Computed values

Si dangling bond back-bonded to three C atoms near the interface of SiO2 on the polar faces of 4H-SiC (model 2), 0.7 Å into the 4H-SiC from interface 1, the Si face, (0001), of 4H-SiC against SiO2, total charge 0, reaction: Si• + H2 → Si-H + H | r²SCAN (remark: one path at one site in one model; the same calculation in HSE06 missed its lab check) | forward barrier 0.58 eV
SiO2/Si(001) interface (model 3), Si dangling bond (backed by three Si, a centre of the Pb family) near the interface, 0.9 Å into the Si from interface 1, total charge 0, reaction: Si• + H2 → Si-H + H | HISS (remark: one path at one site in one model; the released atom ends up bonded, not free; the same calculation in HSE06 missed its lab check) | forward barrier 1.08 eV | reverse barrier 0.51 eV | reaction energy (final less initial state) 0.57 eV
twofold-coordinated N with a dangling bond (bonded to two Si) near Si3N4/GaN interfaces on polar GaN faces, 1.8 Å into the amorphous Si3N4 from interface 2, the N face, (000-1), of GaN against Si3N4, total charge +1, reaction: among the atoms of N-H + H on an anion, a step that breaks N-H, N-Si and N-H and forms N-H, N-Si and N-H | HISS (remark: one path at one site in one model; a more direct path may be much lower; more than one step, with one saddle converged; not checked against measurements) | forward barrier 2.03 eV | reverse barrier 2.81 eV
near-interface V_O, SiO2 on Si-strained Si0.75Ge0.25(001), 2.0 Å into the amorphous SiO2 from interface 1, total charge 0, reaction: Si-Si + H2 → Si-H + H-Si | r²SCAN (remark: one path at one site in one model; may include a change elsewhere in the stack; the reactants have a lower arrangement; not checked against measurements) | forward barrier 1.80 eV | reaction energy (final less initial state) -0.57 eV